First-principles data

With r2SCAN ΔSCF on r2SCAN+rVV10 geometries, we obtain for a surface Ru atom (bonded to H and 9 Ru, and to C of the adsorbate; 1.1 Å below the adsorbate-free surface's top heavy atom) beside intact adsorbed CoCp2 on (0001) face of ruthenium with 25% of its hcp hollows filled by oxygen in a 2×2 superstructure (0.99 nm⁻² coverage) (remark: its lab check passed, but had no case like this) a BE(Ru 3d5/2) relative to the Fermi edge with single-line experimental calibration of 279.63 eV, a ΔBE(Ru 3d5/2) vs. the substrate peak of -0.36 eV, an initial-state part of BE(Ru 3d5/2) − BE(substrate Ru 3d5/2) of -0.38 eV and a core-hole screening contribution to the Ru 3d5/2 BE shift relative to the substrate signal of 0.02 eV.